- diffusion of antimony in bulk ruthenium: DFT (r2SCAN) (remark: this method missed its lab check) activation energy including any defect formation 4.74 eV